| formula | case | method | remark | result |
|---|---|---|---|---|
| bare Cu(111) surface | reaction Ru(EtCp)2 → C14H17Ru* + H* (by C-H scission; Ru(EtCp)2 = bis(ethylcyclopentadienyl)ruthenium) at a full inhibitor layer of 1,2-ethanedithiol (bound by ethanedithiol → C2H5S2* + ½ H2; 6.1 per nm²), less one molecule per cell,, 1.48 nm² cell | rev-vdW-DF2//r²SCAN+rVV10 | not checked against measurements; the inhibitors move aside, over an unknown barrier; the reference layer relaxed to a lower form | E_TS relative to the separated reactants 1.17 eV; barrier height measured from the adsorbed state 1.92 eV; increase in TS energy caused by the inhibitor, relative to the uninhibited surface, each at its best site 0.83 eV; reaction energy to the adsorbed products, relative to the separated reactants 0.95 eV |
| bare W(110) surface | reaction MoOCl4 → MoOCl3* + Cl* at a full inhibitor layer of butanethiol (bound by BuSH → C4H9S* + ½ H2; 6.1 per nm²), less one molecule per cell,, 1.48 nm² cell | r²SCAN+rVV10 | not checked against measurements; from a constrained structure, not a true saddle; other bonds change too; the inhibitors move aside, over an unknown barrier; the reference layer relaxed to a lower form | E_TS relative to the separated reactants -4.07 eV; barrier height measured from the adsorbed state 0.22 eV |
| amorphous HfO2 with 6.7 OH per nm² | reaction O-H* + ZnEt2 → O-ZnEt* + C2H6 (ZnEt2 = diethylzinc) at a full inhibitor layer of (dimethylamino)trimethylsilane (bound by SiMe3(NMe2) + H* → SiC3H9* + C2H7N; 2.5 per nm²), 1.19 nm² cell | r²SCAN+rVV10 | not checked against measurements; one patch of a glass that a learned potential made | E_TS relative to the separated reactants -0.10 eV; barrier height measured from the adsorbed state 0.56 eV; increase in TS energy caused by the inhibitor, relative to the uninhibited surface, each at its best site 0.36 eV; reaction energy to the adsorbed products, relative to the separated reactants -1.87 eV; reaction energy between isolated reactants and isolated products -1.65 eV |
| bare TiN(100) | reaction Mo(CO)6 → Mo(CO)5* + CO* at a full inhibitor layer of methanethiol (bound by MeSH → CH3S* + ½ H2; 6.2 per nm²), 1.78 nm² cell | r²SCAN+rVV10 | not checked against measurements; from a constrained structure, not a true saddle | E_TS relative to the separated reactants 2.73 eV; barrier height measured from the adsorbed state 3.15 eV; increase in TS energy caused by the inhibitor, relative to the uninhibited surface, each at its best site 3.81 eV |
| bare Ru(0001) surface | reaction Hf(NMe2)4 → Hf(NMe2)3* + NMe2* (Hf(NMe2)4 = tetrakis(dimethylamido)hafnium) at a full inhibitor layer of 1-octanethiol (bound by OctSH → C8H17S* + ½ H2; 5.7 per nm²), less one molecule per cell,, 1.57 nm² cell | rev-vdW-DF2//r²SCAN+rVV10 | not checked against measurements; from a constrained structure, not a true saddle; the inhibitors move aside, over an unknown barrier; the reference layer relaxed to a lower form | E_TS relative to the separated reactants 5.04 eV; barrier height measured from the adsorbed state 5.59 eV; increase in TS energy caused by the inhibitor, relative to the uninhibited surface, each at its best site 7.60 eV |